Calculated properties

PBE+D3(BJ) gives neutral Sbᵢ in Ga₂AlP₂Sb [P3m1] (24 atoms per supercell, pure elements as reference) (remark: doubtful: it includes the strain energy of another functional's geometry) a defect formation energy of 3.61 eV.
PET-OMat-S (machine-learned potential) gives a neutral B vacancy (site 2 of 2) in AlBN2 [P3m1] (under -2% of biaxial strain in the (0001) plane (on the ordered crystal's own axes), 32-atom cell, from the pure elements) a defect formation energy of 6.76 eV.
DFT-PBE predicts that neutral V_{Te} (site 3 of 3) in ordered HgSe₀.₂₅Te₀.₇₅ [R3m] (32 atoms per supercell, pure elements as reference) has a defect formation energy of 1.73 eV.
AM05 predicts that neutral Mg_{Ge} in Mg₂TiGeO₆ [R3] (40 atoms per supercell, pure elements as reference) (remark: doubtful: it includes the strain energy of another functional's geometry) has a defect formation energy of 2.27 eV.
DFT-PBEsol predicts that a neutral O interstitial in rutile VO2 [P42/mnm] (24-atom cell, O-rich) has a defect formation energy of 2.41 eV.
DFT (LDA) predicts that neutral In_{Te} (next to 3 Ga) in ordered In₀.₅Ga₀.₅Te [P-6m2] (32 atoms per supercell, pure elements as reference) (remark: doubtful: it includes the strain energy of another functional's geometry) has a defect formation energy of 1.85 eV.
DFT-PBEsol predicts that neutral V_{Si} in Mn5Si3-type pentatantalum trisilicide (32-atom simulation cell, Ta-rich chemical potentials) has a defect formation energy of 2.28 eV.
DFT-PBEsol predicts that neutral Hᵢ in Y₅Pb₃ [P6₃/mcm] (32-atom simulation cell, Pb-rich chemical potentials) has a defect formation energy of -0.80 eV.
BLYP predicts that neutral Mgᵢ in Mg₂SnSiN₄ [Pc] (32 atoms per supercell, pure elements as reference) (remark: doubtful: it includes the strain energy of another functional's geometry) has a defect formation energy of 3.72 eV.
DFT-PBE gives a neutral Ga vacancy (next to 1 As and 3 Sb) in In2Ga2AsSb3 [R3m] (32-atom cell, from the pure elements) a defect formation energy of 2.35 eV.
SevenNet-0 (machine-learned potential) gives a neutral Ge vacancy in Ti2Pt2GeSi [R3m] (24-atom cell, from the pure elements) a defect formation energy of 2.09 eV.
DFT-PBE gives neutral V_{Mg} (5-fold site) in Mg₄SnSiO₈ [P2/m] (28 atoms per supercell, pure elements as reference) a defect formation energy of 7.30 eV.
DFT-PBE predicts that neutral Te_{Bi} (next to 1 Se and 5 Te) in a sheet of Bi₂Sb₂SeTe₅ (20 atoms per supercell, pure elements as reference) (remark: doubtful: it includes the strain energy of another functional's geometry) has a defect formation energy of 1.14 eV.
DFT-PBEsol predicts that neutral V_{S} in CaYPS [Pmmm] (32-atom supercell, -1.6% in-plane biaxial strain, (100)-oriented in the ordered crystal's frame, pure-element reservoirs) has a defect formation energy of 4.49 eV.
DFT (LDA) predicts that neutral V_{Zr} in ordered Ti₀.₇₅Zr₀.₂₅O₂ [Pmm2] (48 atoms per supercell, pure elements as reference) (remark: doubtful: it includes the strain energy of another functional's geometry) has a defect formation energy of 14.06 eV.
DFT (LDA) gives neutral V_{Ti} in titanium nitride (32-atom simulation cell, Ti-rich chemical potentials) (remark: doubtful: it includes the strain energy of another functional's geometry) a defect formation energy of 4.47 eV.
SevenNet-0 (machine-learned potential) gives neutral Oᵢ in LaZnPO [Pmmn] (32-atom supercell, +0.5% in-plane biaxial strain, (100)-oriented in the ordered crystal's frame, pure-element reservoirs) a defect formation energy of -1.55 eV.
rev-vdW-DF2 gives neutral Ru_{Pt} in Ru₃Pt [Imm2] (36-atom simulation cell, Ru-rich chemical potentials) (remark: doubtful: it includes the strain energy of another functional's geometry) a defect formation energy of -0.23 eV.
revPBE gives neutral Al_{Ga} (site 2 of 2) in ordered Ga₀.₇₅Al₀.₂₅P [Pmm2] (32 atoms per supercell, pure elements as reference) (remark: doubtful: it includes the strain energy of another functional's geometry) a defect formation energy of -0.45 eV.
DFT-PBEsol predicts that neutral V_{Ge} (site 4 of 5) in ordered Ge₀.₈₇₅Si₀.₁₂₅ [Cmm2] (32-atom simulation cell, Ge-rich chemical potentials) has a defect formation energy of 2.25 eV.
DFT (LDA) predicts that neutral Coᵢ in YCoGa₅ [P4/mmm] (28 atoms per supercell, pure elements as reference) (remark: doubtful: it includes the strain energy of another functional's geometry) has a defect formation energy of 0.37 eV.
optB88-vdW predicts that a neutral H interstitial in NiTeSe [P3m1] (27-atom cell, from the pure elements) (remark: doubtful: it includes the strain energy of another functional's geometry) has a defect formation energy of 1.01 eV.
DFT (LDA) predicts that a neutral F interstitial in Ge2As2Te5 [P-3m1] (36-atom cell, from the pure elements) (remark: doubtful: it includes the strain energy of another functional's geometry) has a defect formation energy of -2.00 eV.
WC gives a neutral Si interstitial in Sc2Pt3Si2 [Pbam] (28-atom cell, from the pure elements) (remark: doubtful: it includes the strain energy of another functional's geometry) a defect formation energy of 2.45 eV.
revTPSS gives a neutral Sn vacancy (site 2 of 2) in Sn5SiGe6 [P31m] (36-atom cell, from the pure elements) (remark: doubtful: it includes the strain energy of another functional's geometry) a defect formation energy of 1.62 eV.
MACE-MPA-0 (machine-learned potential) predicts that a neutral Li interstitial in InGaAl2O6 [R3] (40-atom cell, from the pure elements) has a defect formation energy of -0.10 eV.
DFT-PBEsol predicts that neutral Cu_{Sn} in Cu₃Sn [P6₃/mmc] (24-atom simulation cell, Cu-rich chemical potentials) has a defect formation energy of 0.41 eV.
SevenNet-l3i5+D3(BJ) (machine-learned potential) gives neutral V_{Se} in a sheet of InGaSSe (36 atoms per supercell, pure elements as reference) a defect formation energy of 2.34 eV.
MACE-MPA-0+D3(BJ) (machine-learned potential) gives a neutral As-on-In antisite (next to 1 As and 3 Sb) in In3Ga2As3Sb2 [Cm] (30-atom cell, from the pure elements) a defect formation energy of 0.88 eV.
DFT-PBEsol gives neutral C_{Si} (next to 1 C) in Si₂CGe [R3m] (28 atoms per supercell, pure elements as reference) a defect formation energy of -0.02 eV.
DFT-PBEsol predicts that a neutral Ge-on-Si antisite (6-fold site) in Ge3Si3N8 [R-3m] (28-atom cell, from the pure elements) has a defect formation energy of 2.55 eV.
DFT (r2SCAN) gives a neutral Ba vacancy in BaAg2SnSe4 [I222] (32-atom cell, from the pure elements) (remark: doubtful) a defect formation energy of 6.24 eV.